Task: estimate the r2SCAN meta-GGA result for Ti2NbO (Cmmm).
Answer: logarithmic average phonon frequency ω_log in r2SCAN 25.3 meV and λ⟨ω²⟩ (r2SCAN) 244 meV²

Q: What does r2SCAN meta-GGA give for WTa (Fd-3m)?
A: The logarithmic average phonon frequency ω_log in r2SCAN is 14.6 meV, the defect-free London length λL with the r2SCAN functional is 30 nm, the ξ0 (clean limit, r2SCAN) is 2670 nm and the λ⟨ω²⟩ (r2SCAN) is 121 meV².